First-principles data

According to PET-OMat-S (machine-learned potential), the neutral point defect P_i in In7P6Sb (space group R3m) (vs. pure elements, 42 atoms/cell) has a formation energy of 1.72 eV.